ωB97M-V//r2SCAN+rVV10 gives the ligand transfer F* + AlCl(CH3)2 → CH3* + AlFCl(CH3), which hands CH3 to the added Al atom (originally bonded to 5 F) on (01-12) face of α-AlF3 after addition of one AlF3 formula unit (lateral cell area of 1.92 nm²) (remark: not checked against measurements) an energy of the most stable bound configuration located relative to reactants at infinite separation of -3.00 eV and a ΔE_r from the lowest-energy bound state found to the separated products of 2.82 eV.